DFT results

Crystal & System & Method & Remark & Result \\
\hline
Be interstitial in a-Ta$_{75}$Si$_{25}$ & relaxed from the largest voids, site-averaged & r2SCAN & this method missed its lab check; a learned potential made the glass; single hops understate the barrier to diffusion & migration barrier of the lowest-energy single hop, relative to its starting site 1.18 eV; saddle-point energy of the lowest-barrier hop relative to bulk Be 1.31 eV \\
P interstitial in a-Ta$_{40}$W$_{35}$Si$_{25}$ & relaxed from the largest voids, site-averaged & PBEsol on r2SCAN geometries & the same calculation in r2SCAN missed its lab check; a learned potential made the glass; the glass settled further at some sites; single hops understate the barrier to diffusion & migration barrier of the lowest-energy single hop, relative to its starting site 1.15 eV; saddle-point energy of the lowest-barrier hop relative to bulk P 0.33 eV \\